Calculated properties

1. gas-phase protolysis Si(CH3)3(N(CH3)2) + HCl → SiCl(CH3)2(N(CH3)2) + CH4: CCSD(T)//ωB97X-D3(BJ) enthalpy change from reactants to products at 298 K -120.7 kJ mol⁻¹
2. gas-phase reaction Nb(N(CH3)2)5 → Nb(CH3NCH2)(N(CH3)2)3 + HN(CH3)2: CCSD(T)//PBE0-D3(BJ) (remark: not checked against measurements) molar enthalpy of reaction at 298 K 83.4 kJ mol⁻¹
3. the gas-phase reaction SiI2(CH3)2 → SiI2CH3 + CH3: ωB97M(2)//PBE0-D3(BJ) (remark: not checked against measurements) molar enthalpy of reaction at 298 K 377.3 kJ mol⁻¹
4. gas-phase reaction SbH2Et → SbH3 + C2H4: r²SCAN-D4//PBE0-D3(BJ) (remark: not checked against measurements) reaction enthalpy change, ΔH$_{rxn}$ (298 K) 106.3 kJ mol⁻¹
5. gas-phase reaction SnMe3(OMe) → SnHMe3 + HCHO: r²SCAN-D4//PBE0-D3(BJ) (remark: not checked against measurements) reaction enthalpy change, ΔH$_{rxn}$ (298 K) 124.9 kJ mol⁻¹
6. gas-phase protolysis RhCp(CO)2 + HCOOH → Rh(HCOO)(CO)2 + CpH: CCSD(T)//ωB97X-D3(BJ) (remark: the same calculation in ωB97M-V missed its lab check on transition metals' reaction enthalpies) enthalpy change from reactants to products at 298 K 73.4 kJ mol⁻¹
7. gas-phase reaction CH3CCH → CH2CCH + H: r²SCAN-D4//PBE0-D3(BJ) molar enthalpy of reaction at 298 K 351.0 kJ mol⁻¹
8. WO$_{2}$Cl$_{2}$ + HCHO → W(HCOO)(OH)Cl$_{2}$ (addition, gas phase): ωB97M-V//ωB97X-D3(BJ) (remark: not checked against measurements; strong spin-orbit coupling is left out) enthalpy change from reactants to products at 298 K 18.3 kJ mol⁻¹, ΔG of reaction at 100 °C and 1 bar 71.0 kJ mol⁻¹, ΔG of reaction at 200 °C and 1 bar 85.6 kJ mol⁻¹, ΔG of reaction at 300 °C and 1 bar 99.9 kJ mol⁻¹, ΔG of reaction at 400 °C and 1 bar 114.2 kJ mol⁻¹
9. bimolecular gas-phase abstraction step SiH3 + PtCl2(CO)2 → SiH3Cl + PtCl(CO)2: r²SCAN-D4//ωB97X-D3(BJ) (remark: the same calculation in ωB97M-V missed its lab check on transition metals' reaction enthalpies; strong spin-orbit coupling is left out) enthalpy change from reactants to products at 298 K -119.8 kJ mol⁻¹
10. gas-phase reaction cyclo[C(CH(CH3)2)CH2CH2C(CH3)CHCH] → cyclo[C(CH(CH3)2)CHCH2C(CH3)CHCH] + H: ωB97M(2)//PBE0-D3(BJ) (remark: not checked against measurements) molar enthalpy of reaction at 298 K 319.8 kJ mol⁻¹
11. the gas-phase reaction cyclo[CHCHCHCHCHCHCHCH] → cyclo[CCHCHCHCHCHCHCH] + H: CCSD(T)//PBE0-D3(BJ) molar enthalpy of reaction at 298 K 409.5 kJ mol⁻¹
12. gas-phase reaction MoCp2Cl2 → MoCpCl2 + Cp: r²SCAN-D4//PBE0-D3(BJ) (remark: not checked against measurements) molar enthalpy of reaction at 298 K 233.6 kJ mol⁻¹
13. homogeneous gas reaction in which TiF$_{4}$ and Al(CH$_{3}$)$_{2}$Cl swap ligands to yield TiClF$_{3}$ and Al(CH$_{3}$)$_{2}$F: PBE0-D3(BJ)//ωB97X-D3(BJ) (remark: not checked against measurements) enthalpy change from reactants to products at 298 K 6.4 kJ mol⁻¹
14. the gas-phase oxidative addition RuCl4 + NH3 → RuH(NH2)Cl4: PBE0-D3(BJ)//ωB97X-D3(BJ) (remark: the same calculation in ωB97M-V missed its lab check on transition metals' reaction enthalpies; a ground state's spin is unsure; spin-contaminated; a species has a lower, rearranged form; a species is a high-lying triplet, not what would really form) enthalpy change from reactants to products at 298 K 145.3 kJ mol⁻¹
15. the gas-phase ligand exchange AlF3 + SiH3N(CH3)2 → Al(N(CH3)2)F2 + SiH3F: r²SCAN-D4//ωB97X-D3(BJ) (remark: not checked against measurements) enthalpy change from reactants to products at 298 K -0.8 kJ mol⁻¹
16. the gas-phase reaction AlH(CH3)Br → Al(CH3)Br + H: CCSD(T)//PBE0-D3(BJ) (remark: not checked against measurements) molar enthalpy of reaction at 298 K 351.3 kJ mol⁻¹
17. gas-phase reaction Zn(tBu)2 → ZnH(tBu) + Me2C=CH2: CCSD(T)//PBE0-D3(BJ) (remark: not checked against measurements) reaction enthalpy change, ΔH$_{rxn}$ (298 K) 81.5 kJ mol⁻¹
18. gas-phase reaction Ru(dmbd)(CO)2 + Si(NH2)(OSiH3)3 → RuH(NHSi(OSiH3)3)(dmbd)(CO)2, second reactant: a molecular model of an amino group on oxide; surface modeled: silicon oxynitride; dmbd: 2,3-dimethylbutadiene: r²SCAN-D4//ωB97X-D3(BJ) (remark: not checked against measurements) enthalpy change from reactants to products at 298 K 20.2 kJ mol⁻¹
19. gas-phase reaction Al(CH2CHCH2)Cl2 → AlCl2 + CH2CHCH2: PBE0-D3(BJ) (remark: not checked against measurements) molar enthalpy of reaction at 298 K 264.8 kJ mol⁻¹, entropy of reaction at 298 K and 1 bar 165 J/(mol K)
20. gas-phase reaction SiCl2(CH3)2 → SiCl2CH3 + CH3: r²SCAN-D4//PBE0-D3(BJ) (remark: not checked against measurements) molar enthalpy of reaction at 298 K 359.8 kJ mol⁻¹
21. gas-phase reaction SiMe3(OMe) → SiHMe3 + HCHO: ωB97M(2)//PBE0-D3(BJ) (remark: not checked against measurements) reaction enthalpy change, ΔH$_{rxn}$ (298 K) 188.4 kJ mol⁻¹
22. the gas-phase ligand exchange TaF5 + AlCl3 → TaClF4 + AlCl2F: CCSD(T)//ωB97X-D3(BJ) (remark: not checked against measurements) enthalpy change from reactants to products at 298 K 4.8 kJ mol⁻¹
23. gas-phase abstraction Ru(dmbd)(CO)3 + CH3 → Ru(CH3C(CH2)C(CH2)CH2)(CO)3 + CH4, dmbd: 2,3-dimethylbutadiene: PW6B95-D3(BJ)//ωB97X-D3(BJ) (remark: the same calculation in ωB97M-V missed its lab check on transition metals' reaction enthalpies) enthalpy change from reactants to products at 298 K -56.8 kJ mol⁻¹
24. the gas-phase reaction PF3 → PF2 + F: r²SCAN+rVV10//PBE0-D3(BJ) molar enthalpy of reaction at 298 K 543.6 kJ mol⁻¹
25. homogeneous gas reaction in which Ta(CH$_{3}$)$_{3}$Cl$_{2}$ and AlH$_{3}$ swap ligands to yield TaH(CH$_{3}$)$_{3}$Cl and AlH$_{2}$Cl: PBE0-D3(BJ)//ωB97X-D3(BJ) (remark: not checked against measurements) enthalpy change from reactants to products at 298 K 18.3 kJ mol⁻¹
26. gas-phase oxidative addition RhCp(CO) + CH3OH → RhH(CH3O)Cp(CO): r²SCAN-D4//ωB97X-D3(BJ) (remark: the same calculation in ωB97M-V missed its lab check on transition metals' reaction enthalpies) enthalpy change from reactants to products at 298 K -80.8 kJ mol⁻¹
27. gas-phase reaction WF6 + H2 → WHF5 + HF: ωB97M-V//PBE0-D3(BJ) (remark: not checked against measurements) reaction enthalpy change, ΔH$_{rxn}$ (298 K) 152.3 kJ mol⁻¹, G(products) − G(reactants) at 298 K and 1 bar 138 kJ mol⁻¹, G(products) − G(reactants) at 500 K and 1 bar 130 kJ mol⁻¹, G(products) − G(reactants) at 700 K and 1 bar 122 kJ mol⁻¹
28. gas-phase reaction LaI3 + NH3 → LaI2(NH2) + HI: ωB97M(2)//PBE0-D3(BJ) (remark: not checked against measurements) reaction enthalpy change, ΔH$_{rxn}$ (298 K) 110.9 kJ mol⁻¹
29. gas-phase reaction Zr(OMe)4 + NH3 → Zr(NH2)(OMe)3 + MeOH: CCSD(T)//PBE0-D3(BJ) (remark: not checked against measurements) reaction enthalpy change, ΔH$_{rxn}$ (298 K) 78.1 kJ mol⁻¹
30. gas-phase reaction Al(CH3CH(CH2)CH3)2(Me-amd) → Al(CH3CH(CH2)CH2)(Me-amd) + CH3CH(CH3)CH3, Me-amd: N,N'-dimethylacetamidinate: r²SCAN-D4//PBE0-D3(BJ) (remark: not checked against measurements) molar enthalpy of reaction at 298 K 91.4 kJ mol⁻¹
31. gas-phase reaction ZnH(NEt2) → ZnH(NHEt) + C2H4: ωB97M(2)//PBE0-D3(BJ) (remark: not checked against measurements) reaction enthalpy change, ΔH$_{rxn}$ (298 K) 85.1 kJ mol⁻¹
32. gas-phase reaction Zr(nPr)4 → ZrH(nPr)3 + propene: ωB97M(2)//PBE0-D3(BJ) (remark: not checked against measurements) reaction enthalpy change, ΔH$_{rxn}$ (298 K) 112.6 kJ mol⁻¹